Simulation summary

The complex formed by a missing O atom and an interstitial H atom (v$_\text{O}$–H$_\text{i}$) in bixbyite In$_2$O$_3$ [Ia$\bar{3}$] (charge +1, atom: In with 5 O at 2.10 to 2.18 Å, 2.4 Å from the defect) was studied in DFT-r2SCAN (remark: the H fills the vacancy), where its ground-state Bader charge of In equals 1.87 e and its Δq$_{Bader}$(In) relative to the pristine bulk equals -0.06 e.
isolated In atom on defective free-standing ML 1H-MoS$_2$ (one V_S, upper S sublayer) (binding site reached from above the sheet) was studied in r2SCAN+rVV10, where its In Bader charge equals 0.55 e, its In magnetic moment (Hirshfeld) equals 0.02 μB, its total magnetic moment equals 1 μB and its r$_{min}$(In–Mo) equals 3.40 angstrom.
Antisite In on the As sublattice (In$_\text{As}$) in CuAu-I ordered InGaAs$_2$ [P$\bar{4}$m2] (In and Ga in alternate (001) planes (the real alloy is mostly random), charge 0, atom: In with 2 Ga at 2.53 Å and 2 In at 2.86 Å, part of the defect) was studied in DFT-r2SCAN, where its ground-state Bader charge of In equals 0.04 e and its Δq$_{Bader}$(In) relative to the pristine bulk equals -0.67 e.
Within DFT-r2SCAN, a Cl atom occupying a P lattice site (Cl$_\text{P}$) in InP (charge +2, atom: In with 3 P at 2.51 Å and 1 Cl at 2.87 Å, 2.9 Å from the defect) is found to have a ground-state Bader charge of In of 0.86 e and a Δq$_{Bader}$(In) relative to the pristine bulk of 0.04 e.